First-principles data

We ran r2SCAN+rVV10, from the Fermi surface on Mg3Ag2 (I4/mmm) and found that its mean plasma frequency is 7.70 eV.
We ran r2SCAN on the (20-21) face of ScTi (P-6m2) and found that its surface energy is 1.46 J m-2.
When the (201) face of pyrite-type nickel diphosphide (non-spin-polarized) is calculated with r2SCAN, the surface energy is 1.50 J m-2.
We ran a calculation of effective masses (r2SCAN on HSE06's structure, without spin-orbit coupling) on BaGaAlO4 (C2) and found that its electron density-of-states effective mass is 0.43 m_e, its m*_DOS,h is 4.54 m_e, its mean hole effective mass m_h* is 3.94 m_e, its minimum energy separation to the next conduction band for states near the CBM is 1.89 eV, its effective electron mass m_n* in the direction of lowest mass is 0.41 m_e and its effective electron mass m_n* in the direction of largest mass is 0.48 m_e.
We ran r2SCAN on Nb2Te4O13 (Pc) and found that its B_0 is 46 GPa.
When MnV2O5 (Cmcm) is calculated with Boltzmann equation in r2SCAN+U, the wave-like tunneling fraction of the lattice thermal conductivity at 300 K from the Boltzmann transport equation with r2SCAN+U is 4.97 % and the r2SCAN+U BTE mode-averaged phonon linewidth normalized by frequency at 300 K is 2.33 %.
We ran HSE06+D3 on Sn2Te3 (Pnma) and found that its calculated band gap is 0.00 eV.
We ran r2SCAN+rVV10 on beta-sodium metagallate and found that its total magnetic moment per atom is 0.00 μB/atom.
We ran r2SCAN on PbTiO4 (I41md) and found that its theoretical density is 7.27 g/cm^3, its signed distance to the hull of all other phases (positive above) is 75 meV atom⁻¹ and its cohesion energy is 5.21 eV/atom.
We ran HSE06+D3 on Bi4SnTe7 (P-3m1) and found that its total magnetic moment per atom is 0.00 μB/atom.
When CNI (R3m) is calculated with HSE06+D3 (remark: with a line 95% as strong at 461 cm⁻¹), the ω of the strongest Raman mode in HSE06 is 2280 cm-1.
We ran r2SCAN on MnNi15Ge4 (P4/mmm) (remark: the magnetic order is undecided) and found that its largest atomic magnetic moment is 3.60 Bohr magnetons, its μ_0M is 0.39 T, its magnitude of the spin polarisation of the Fermi-level density of states is 53 % and its ferromagnetic stabilization energy relative to the lowest competing magnetic order is 1 meV per magnetic atom.
We ran r2SCAN on the (100) face of MnCo3Ge2 (Pmma) and found that its surface energy is 1.14 J m-2.
We ran r2SCAN+rVV10 on Bi4Te5S (Cm) and found that its minimum optical vibrational frequency is 32 cm-1 and its maximum zone-center phonon frequency with LO-TO splitting is 218 cm-1.
We ran HSE06 on La3GaO6 (Cmc21) and found that its lattice thermal conductivity along the most conductive direction at 300 K from the Boltzmann transport equation with HSE06 is 3.56 W/m·K.
We ran r2SCAN on the (010) face of strontium metatantalate (Pnma) and found that its surface energy is 1.06 J m-2.
We ran Boltzmann equation in r2SCAN on cubic antiperovskite Ca3BiN and found that its off-diagonal fraction κ_OD/κ_L at 300 K (BTE, r2SCAN) is 5.38 %, its κ_L,max/κ_L,min at 300 K (r2SCAN, BTE) is 1.00, its κ_lat along the lowest-conductivity axis (T = 300 K, BTE, r²SCAN) is 5.12 W/m·K, its average relative linewidth ⟨Γ/ω⟩ at 300 K from the r2SCAN phonon Boltzmann equation is 2.06 % and its r2SCAN BTE lattice thermal conductivity at 300 K, averaged over x, y and z is 5.12 W/m·K.
When ZnGeAsP (I212121) is calculated with AMSET without the carriers' screening of phonons (r2SCAN's bands fitted to HSE06's, with spin-orbit coupling), the AMSET-predicted Seebeck coefficient α at 600 K for 10¹⁹ cm⁻³ electron doping is -372 uV/K and the intrinsic electron–polar-phonon scattering rate at 600 K is 17.2 per ps.
When the (100) face of ordered Mg0.75Hg0.25Te (P-43m) is calculated with r2SCAN, the surface energy is 0.46 J m-2.
We ran a fit to the RPA's screening (on r2SCAN's bands) on Rb2LiAlF6 (Fm-3m) and found that its range-separation parameter μ is 1.49 Å⁻¹.
When Cd2MnTe3 (P3m1) is calculated with r2SCAN+rVV10, with PBEsol+U's ε∞, the ε(0) is 10.7.
We ran r2SCAN on La2Al17 (R-3m) and found that its atomic volume is 18.4 Å³/atom.
We ran HSE06 with spin-orbit coupling where it matters, at 300 K on Li4VO4F (P21) (carriers: both) and found that its HSE06 electron DOS mass is 22.77 m_e and its valence-band DOS effective mass m_d* from HSE06 is 15.59 m_e.
We ran HSE06 on ZnAlSbTe (P3m1) and found that its calculated E_g^dir is 1.49 eV, its theoretical density is 4.85 g/cm^3 and its signed distance to the hull of all other phases (positive above) is 13 meV atom⁻¹.